DFT results

Within GGA-PBEsol, perovskite SrTiO3:La,Al (1 La_Sr + 1 Al_Ti per 4 f.u.) (lowest arrangement found, (111) film at +2% biaxial strain, space group P1, pseudocubic axes a ≤ b ≤ c, single domain at 0 K and fixed strain) (remark: the same calculation in r2SCAN+rVV10 missed its lab check; functionals disagree on how polar it is; for one orientation of the dopants; the cell is polar, so this may be a frozen ferroelectric's response; omits the quantum motion that keeps real SrTiO3 non-polar) is found to have a smallest principal static dielectric constant εs,min of 84.8, an intermediate principal static dielectric constant of 98.1 and a largest principal component of the total (electronic + ionic) static dielectric tensor of 151. AlHCl2 on the Al-terminated (110) surface of Al3Ta was studied in rev-vdW-DF2 (remark: this method missed its lab check on binding energies), where its free energy of adsorption with harmonic vibrational contributions at 200 °C and 10 Pa equals -0.88 eV, its free energy of adsorption with harmonic vibrational contributions at 300 °C and 10 Pa equals -0.61 eV and its free energy of adsorption with harmonic vibrational contributions at 400 °C and 10 Pa equals -0.36 eV. Within r2SCAN+rVV10, the etch step *WF2 + *F → WF3(g) (the W is an adatom, and takes F from the terrace) on W(110) with 3.5 F per nm² on its terrace (1.13 nm² cell) (remark: not checked against measurements; a higher saddle may lie on the way; a lower path may exist; the open-shell product is less sure) is found to have an Ea,overall (largest rise from any state to a later one, incl. desorption) of 5.74 eV. Within TASK on r2SCAN geometries, 4H-SiC (P63mc) with a substitutional N concentration of 3.0×10²¹/cm³ (6.25% of Si lattice sites) (neutral dopant in a periodic supercell, quasi-cubic site with 4 C neighbors, undoped r2SCAN lattice parameters, Cs site symmetry, without SOC) (remark: not checked against measurements; another form is close in energy, and other methods may prefer it; the valence band edge is ill-defined) is found to have a calculated mean energy of the minority-spin N p level in the gap (above the valence band edge) of 1.85 eV, a calculated bottom of the minority-spin N p level in the gap (above the valence band edge) of 1.46 eV, a calculated top of the minority-spin N p level in the gap (above the valence band edge) of 2.26 eV, a filling of the minority-spin N p level in the gap of 0.0 % and a share on N of the minority-spin N p level in the gap of 41 %. The reaction NH2* + H* → NH3(g) (recombinative desorption) at an adatom and the nearest rest atom (N-H and In-NH2) on (0001)-oriented InN with a surface that is 2×2 reconstructed with N adatoms and otherwise covered by adsorbed hydrogen (A = 1.30 nm² per surface cell) was studied in transition-state theory on HSE06-D3(BJ)//r2SCAN+rVV10 (remark: r2SCAN+rVV10 missed its lab check on barriers; the products lie above the transition state), where its log10 of the rate constant in s⁻¹ at 400 °C equals -1.0, its log10 of the rate constant in s⁻¹ at 550 °C equals 1.6 and its log10 of the rate constant in s⁻¹ at 700 °C equals 3.3. Within transition-state theory on r2SCAN+rVV10, the etch step (*Si)3SiCl + HF(g) → (*Si)3SiF + HCl(g) (HF replacing Cl) on Cl-terminated Si(111) (one Cl per surface Si atom) (simulation cell of 1.15 nm²) (remark: this method missed its lab check on barriers; a higher saddle may lie on the way) is found to have a log₁₀[r(1 Torr, 25 °C)/s⁻¹] for reaction from the gas phase (r per free site) of -17.4, a log₁₀[r(1 Torr, 250 °C)/s⁻¹] for reaction from the gas phase (r per free site) of -8.7, a log₁₀[r(1 Torr, 600 °C)/s⁻¹] for reaction from the gas phase (r per free site) of -4.1, a decadic logarithm of the barrier-crossing rate constant in s⁻¹ from the adsorbed state at 25 °C of -11.5 and a decadic logarithm of the barrier-crossing rate constant in s⁻¹ from the adsorbed state at 250 °C of -2.0. An ordered monolayer of the phosphonic acid C4H11O3P (R-PO(OH)2 → RPO3H* + ½ H2, R = butyl) on bare Cu(111) surface (packing density 5.21 molecules/nm², 2 per supercell) was studied in r2SCAN+rVV10 on rev-vdW-DF2 geometries (remark: this kind of calculation missed its lab check; such changes were mostly too negative), where its work function shift ΔΦ on coating equals -1.14 eV. Within r²SCAN, an O atom (neighbours Zn at 1.91 Å (which has 4 O), Zn at 1.94 Å (4 O), In at 2.01 Å (5 O); 3.25 Å from the defect) at an O vacancy (charge +2; the missing O was bonded to 1 In, 1 Ga and 1 Zn; nearest metals Zn at 2.2 Å, In at 2.2 Å, Ga at 2.3 Å, Zn at 3.3 Å and In at 3.4 Å) in amorphous phase of In-Ga-Zn-O with 4:2:3 cation stoichiometry (remark: not checked against measurements; a learned potential made the glass; without the cell's charged background, about 0.2 eV higher per unit of positive charge; with the core hole its sign may differ) is found to have a ΔEB(O 1s, initial state) with respect to the pristine-film O average of -0.90 eV and an initial-state chemical shift of the O 1s XPS binding energy from the same atom's defect-free value of -1.37 eV. Within r²SCAN, Mg_Ta at the (112) CTB in tantalum metal (Ta) in Im-3m (after in-plane rigid-body translation from the ideal configuration) (remark: not checked against measurements; the reference site may not be converged) is found to have a ΔE_seg (site adjacent to the fault plane, nearest position, negative = segregation favored) of -0.080 eV. Within harmonic transition-state theory on RPBE//rev-vdW-DF2, the reaction CH3CH(CH3)NH* → CH3CH(CH3)N* + H* on Ni/Si-terminated NiSi(111) is found to have a 200 °C forward rate constant, log10(k/s⁻¹) of 4.1, a 300 °C forward rate constant, log10(k/s⁻¹) of 5.6, a 400 °C forward rate constant, log10(k/s⁻¹) of 6.7 and a log10 of the site-normalized backward rate constant in s⁻¹ at unit coverages, 300 °C of 4.3. Within a collision-limit estimate on ωB97M-V//PBE0-D3(BJ), the gas-phase reaction Zr(NMe2)3(OiPr) → Zr(NMe2)2(OiPr) + NMe2 (remark: not checked against measurements) is found to have a log10 of an upper bound on the high-pressure rate constant in s⁻¹ at 200 °C of -20.5, a log10 of an upper bound on the high-pressure rate constant in s⁻¹ at 300 °C of -13.5 and a log10 of an upper bound on the high-pressure rate constant in s⁻¹ at 400 °C of -8.5. Within PBEsol on HSE06 geometries, La_{Zr} in monoclinic zirconium oxide (charge +1, spin 1, about C1 symmetry, nucleus: Zr with 7 O at 2.03 to 2.33 Å, 3.96 Å from the atom with the most spin) (remark: a lower, rearranged state exists; the isotropic part is numerically unsure by about 3 MHz; the isotropic part lacks core polarization) is found to have an a_iso(⁹¹Zr) of -2.21 MHz. A surface Rh atom (bonded to H and 9 Rh; level with the adsorbate-free surface's top heavy atom) beside reacted Ta(NMe2)5 (split into C8H24N4Ta (on Rh) and C2H6N (on Rh)) on clean Rh(111) surface (surface coverage 1.01 nm⁻²) was studied in r2SCAN on r2SCAN+rVV10 geometries (remark: other products may be lower), where its net Bader charge of the rhodium atom in the ground state equals -0.03 e and its QTAIM charge of Rh in the presence of the core hole, including the hole's charge equals -0.14 e. Within RPBE-D3//r2SCAN+rVV10, AlMe2Cl adsorbate on pristine Cu2O(111) (coverage 0.81 per nm², reacted: split into AlCH3Cl (on Cu and O) and CH3O (with O from the surface, unbound), 1 Al-C bond opened) (remark: not checked against measurements; counts from the monomer, though the vapour can be largely dimers; the surface is metastable, as it has a lower form; other products may be lower) is found to have a ΔE_ads, reactive, from the gas phase (exothermic < 0) of -3.94 eV. CH2CCHCCH adsorbed on Al/Co-terminated CoAl(110) was studied in rev-vdW-DF2, where its adsorption-induced change in zero-point energy equals 0.06 eV, its sum of net atomic Bader charges over the adsorbate equals -1.77 e, its ΔΦ (after minus before adsorption) at one adsorbate per 0.91 nm² equals -0.73 eV and its upper end of the adsorbate's harmonic vibrational spectrum equals 3024 cm-1. the gas-phase dissociative ionization e⁻ + AlCl2(NEt2) → AlCl2 + NEt2⁺ (rearranged) + 2 e⁻ was studied in B2GP-PLYP-D3(BJ)//ωB97X-D3(BJ) (remark: not checked against measurements), where its thermochemical threshold Eth(0 K) equals 9.05 eV.